Crystal & Symmetry & System & Theory & Remark & Result \\
\hline
YCo$_{2}$Si$_{2}$ & #139 & at 5 GPa & HSE06 & - & calculated band-gap energy 0.0 eV \\
Cu3CoPtNi & P4mm & - & SevenNet-l3i5 (machine-learned potential) & without LO-TO splitting & maximum zone-center phonon frequency (no LO-TO splitting) 296 cm⁻¹ \\
Na$_{5}$NpO$_{6}$ & #12 & under biaxial strain of +2.25% in the (100) plane, other dimensions fixed & r2SCAN & doubtful & hole eff. mass (directional harmonic avg.) 3.337 m₀ \\
Sn4Cd2S3Te3 & Pm & - & HSE06 & doubtful: it includes the strain energy of another functional's geometry & E$_{form}$ -0.3 eV/atom \\